Relaxed structures from a DFT study of a free-standing (010) film of 10 cation layers cut from β (C2/m) Ga2O3; indexed on a 12.2 × 3.0 × 5.8 Å cell, with 7 H2O taken up on each face per 69 Å² cell

They can include metastable forms, forms that only their symmetry keeps from distorting, and reference structures, such as a clean host or a free molecule. Many lattices were held, and may come from another functional. Learned potentials proposed many of the starting structures, and made any amorphous part.

A film (40 Ga, 28 H and 74 O atoms), relaxed in r2SCAN+rVV10:
142
Lattice="5.8131 0 0 2.8975 11.8942 0 0 0 34" pbc="T T F"
H 3.498 6.139 7.004
O 4.238 5.939 7.584
H 4.378 6.769 8.159
H 1.66 4.161 8.424
H 4.19 4.665 8.455
H 3.711 11.806 8.51
H 4.787 8.713 8.573
H 6.518 11.739 8.647
O 4.579 11.573 8.865
O 4.492 0.014 9.047
O 4.221 3.874 9.095
O 4.55 7.963 9.131
H 5.165 3.769 9.327
O 1.357 4.138 9.335
O 7.392 7.856 9.28
H 2.122 7.061 9.489
H 2.183 8.592 9.532
H 0.571 2.092 9.882
H 6.365 5.43 9.918
H 8.016 10.564 9.904
H 3.932 6.068 10.287
Ga 4.235 1.045 10.531
O 2.729 10.004 10.546
Ga 4.429 10.825 10.515
Ga 2.835 3.949 10.595
O 5.811 5.935 10.588
O 2.998 5.973 10.562
Ga 5.775 7.928 10.587
O 5.846 2.004 10.684
O 2.733 2.053 10.712
O 5.925 9.818 10.752
O 4.315 0.054 12.098
Ga 1.401 1.856 12.133
O 1.542 3.905 12.14
O 4.141 4.001 12.099
Ga 5.754 4.843 12.125
Ga 2.91 7.032 12.14
O 4.53 7.859 12.114
O 7.145 7.987 12.131
Ga 7.276 10.025 12.127
O 4.36 11.835 12.077
Ga 4.358 1.086 13.616
O 5.968 1.969 13.625
Ga 2.968 4.057 13.644
O 5.831 5.888 13.64
O 2.837 5.985 13.648
Ga 5.717 7.819 13.646
O 2.72 9.914 13.609
Ga 4.33 10.802 13.603
O 2.759 2.057 13.658
O 5.922 9.821 13.662
O 4.31 0.038 15.135
Ga 7.33 9.997 15.149
O 4.377 11.838 15.134
Ga 1.357 1.879 15.154
O 1.581 3.884 15.163
O 4.191 3.969 15.158
Ga 5.799 4.856 15.166
Ga 2.888 7.022 15.17
O 4.496 7.906 15.161
O 7.107 7.993 15.159
Ga 4.346 1.07 16.658
O 2.752 2.047 16.674
O 5.953 1.962 16.666
Ga 2.979 4.049 16.676
O 5.839 5.897 16.685
O 2.85 5.982 16.687
Ga 5.709 7.83 16.68
O 5.937 9.828 16.674
O 2.736 9.911 16.661
Ga 4.343 10.804 16.659
O 4.306 0.029 18.176
Ga 1.353 1.879 18.183
O 1.579 3.883 18.189
O 4.192 3.97 18.197
Ga 5.799 4.862 18.21
Ga 2.891 7.023 18.207
O 4.499 7.911 18.203
O 7.108 7.995 18.193
Ga 7.339 9.991 18.186
O 4.381 11.839 18.185
Ga 4.341 1.073 19.689
O 2.75 2.048 19.698
O 5.951 1.956 19.699
Ga 2.969 4.055 19.703
O 5.839 5.897 19.734
O 2.851 5.991 19.73
Ga 5.715 7.83 19.722
O 5.94 9.827 19.71
O 2.739 9.907 19.703
Ga 4.344 10.797 19.706
O 4.315 0.032 21.204
Ga 1.359 1.865 21.206
O 1.555 3.873 21.194
O 4.168 3.98 21.237
O 7.121 8.006 21.228
Ga 7.333 10.002 21.223
O 4.4 11.833 21.23
Ga 5.779 4.862 21.26
Ga 2.906 7.035 21.253
O 4.52 7.907 21.256
Ga 4.39 1.058 22.725
O 2.798 2.017 22.702
Ga 2.903 4.074 22.712
O 2.722 9.98 22.737
O 5.997 1.906 22.755
O 5.804 5.892 22.801
O 2.823 5.988 22.769
Ga 5.76 7.832 22.77
O 5.926 9.843 22.766
Ga 4.347 10.805 22.762
O 1.555 3.829 24.092
Ga 1.504 1.933 24.221
O 4.214 4.002 24.189
O 4.377 7.897 24.169
O 7.088 8.026 24.201
O 4.291 0.004 24.257
Ga 5.872 4.843 24.311
Ga 2.759 6.978 24.33
Ga 7.365 9.925 24.289
O 4.331 11.871 24.325
H 3.673 0.43 24.893
H 3.845 3.384 24.86
H 3.65 11.435 24.915
H 4.784 7.972 25.054
O 3.023 1.942 25.518
O 2.956 10.055 25.59
H 5.087 10.357 25.635
H 5.002 1.896 25.731
O 5.949 2.118 25.869
O 5.97 10.018 25.868
H 3.335 5.409 25.967
O 2.733 6.162 25.975
O 5.943 5.288 26.092
H 5.965 3.033 26.209
H 6.893 5.512 26.239
H 5.777 9.146 26.298
H 2.682 1.914 26.416
H 2.55 10.271 26.435
H 5.432 6.787 26.638
O 5.098 7.697 26.864
H 4.149 7.561 26.996
